Calculated properties

| crystal | space group | method | average electron effective mass [m0] |
|---|---|---|---|
| SnSi7C8 | P3m1 | GFN1-xTB (tight binding) | 0.74 |